DFT results

## Na₂Mg₂O₃ (P2₁/c)
r2SCAN shifted to the HSE06 gap results
long-wavelength index of refraction: 1.61
electronic part of the relative permittivity (εel): 2.60
optical constant n at 589 nm: 1.64
birefringence in the long-wavelength limit: 0.013
birefringence value (Δn) at λ = 589 nm: 0.015
νd: 31

## C₁₁H₂₀Cl₃NO₃ (P2₁)
r2SCAN+rVV10 shifted to the HSE06 gap results
long-wavelength index of refraction: 1.60
electronic part of the relative permittivity (εel): 2.56
optical constant n at 589 nm: 1.61
birefringence in the long-wavelength limit: 0.037
birefringence value (Δn) at λ = 589 nm: 0.039
νd: 62

## Ba₂ZnTeO₆ (Fm3̄m)
r2SCAN shifted to the HSE06 gap results
long-wavelength index of refraction: 2.00
electronic part of the relative permittivity (εel): 4.01
optical constant n at 589 nm: 2.05
direct absorption onset at α = 1 μm⁻¹: 3.17 eV
calculated absorption onset relative to the band gap: 0.55 eV
direct absorption onset at α = 10 μm⁻¹: 5.05 eV

## MgAu₂(SO₄)₄ (Fdd2)
r2SCAN shifted to the HSE06 gap results
long-wavelength index of refraction: 1.85
electronic part of the relative permittivity (εel): 3.41
optical constant n at 589 nm: 1.92
birefringence in the long-wavelength limit: 0.273
birefringence value (Δn) at λ = 589 nm: 0.347
νd: 14

## C₄H₃O₂N₂I (P2₁)
r2SCAN+rVV10 shifted to the HSE06 gap results
long-wavelength index of refraction: 1.85
electronic part of the relative permittivity (εel): 3.42
optical constant n at 589 nm: 1.91
birefringence in the long-wavelength limit: 0.186
birefringence value (Δn) at λ = 589 nm: 0.201
νd: 20

## Sr2YFe2GaO7 (Cc)
r2SCAN+U shifted to the HSE06 gap results
long-wavelength index of refraction: 1.96
electronic part of the relative permittivity (εel): 3.84
optical constant n at 589 nm: 2.02
birefringence in the long-wavelength limit: 0.028
birefringence value (Δn) at λ = 589 nm: 0.029
direct absorption onset at α = 1 μm⁻¹: 3.20 eV

## lanarkite-type Pb₂O(SeO₄)
r2SCAN shifted to the HSE06 gap results
long-wavelength index of refraction: 2.02
electronic part of the relative permittivity (εel): 4.08
optical constant n at 589 nm: 2.07
birefringence in the long-wavelength limit: 0.065
birefringence value (Δn) at λ = 589 nm: 0.072
νd: 27

## Cs3PbCd2Cl9 (P-3m1)
r2SCAN+rVV10 shifted to the HSE06 gap results
long-wavelength index of refraction: 1.84
electronic part of the relative permittivity (εel): 3.38
optical constant n at 589 nm: 1.89
birefringence in the long-wavelength limit: 0.006
birefringence value (Δn) at λ = 589 nm: 0.007
νd: 23

## K₂Sc₂ZrTe₆ (C2/m)
r2SCAN+rVV10 shifted to the HSE06 gap results
long-wavelength index of refraction: 2.89
electronic part of the relative permittivity (εel): 8.36
optical constant n at 589 nm: 3.46
birefringence in the long-wavelength limit: 0.516
birefringence value (Δn) at λ = 589 nm: 0.700
direct absorption onset at α = 1 μm⁻¹: 1.55 eV

## Cs₃Tl₃CdCl₈ (R3̄m)
r2SCAN+rVV10 shifted to the HSE06 gap results
long-wavelength index of refraction: 1.75
electronic part of the relative permittivity (εel): 3.07
optical constant n at 589 nm: 1.79
birefringence in the long-wavelength limit: 0.004
birefringence value (Δn) at λ = 589 nm: 0.005
νd: 28

## Cs₄GeCl₆ (R3̄c)
r2SCAN+rVV10 shifted to the HSE06 gap results
long-wavelength index of refraction: 1.75
electronic part of the relative permittivity (εel): 3.05
optical constant n at 589 nm: 1.79
birefringence in the long-wavelength limit: 0.010
birefringence value (Δn) at λ = 589 nm: 0.011
νd: 27

## C₁₀H₁₀N₅O₆V (P1̄)
r2SCAN+rVV10 shifted to the HSE06 gap results
long-wavelength index of refraction: 1.78
electronic part of the relative permittivity (εel): 3.16
optical constant n at 589 nm: 1.82
birefringence in the long-wavelength limit: 0.194
birefringence value (Δn) at λ = 589 nm: 0.216
νd: 24

## rubidium hexachlorotechnetate (Fm3̄m)
r2SCAN+rVV10 shifted to the HSE06 gap results
long-wavelength index of refraction: 1.88
electronic part of the relative permittivity (εel): 3.54
optical constant n at 589 nm: 1.95
νd: 17
direct absorption onset at α = 1 μm⁻¹: 3.50 eV
calculated absorption onset relative to the band gap: 0.37 eV

## Sillén-type BaBiO₂Br
r2SCAN shifted to the HSE06 gap results
long-wavelength index of refraction: 2.02
electronic part of the relative permittivity (εel): 4.07
optical constant n at 589 nm: 2.07
birefringence in the long-wavelength limit: 0.111
birefringence value (Δn) at λ = 589 nm: 0.122
νd: 26

## La₂CuAsS₅ (Cmc2₁)
r2SCAN shifted to the HSE06 gap results
long-wavelength index of refraction: 3.20
electronic part of the relative permittivity (εel): 10.3
optical constant n at 589 nm: 4.17
birefringence in the long-wavelength limit: 0.178
birefringence value (Δn) at λ = 589 nm: 0.318
direct absorption onset at α = 1 μm⁻¹: 1.70 eV

## RbBaPO4 (Pnma)
r2SCAN shifted to the HSE06 gap results
long-wavelength index of refraction: 1.67
electronic part of the relative permittivity (εel): 2.79
optical constant n at 589 nm: 1.69
birefringence in the long-wavelength limit: 0.006
birefringence value (Δn) at λ = 589 nm: 0.006
νd: 69